First-principles data

Ni₃Pt₃FeV (P4̄m2, #115) / RPBE (remark: doubtful: it includes the strain energy of another functional's geometry) / formation energy: -0.29 eV/atom
In2AlP2As (Imm2) / PBEsol+D3 / formation energy: -0.32 eV/atom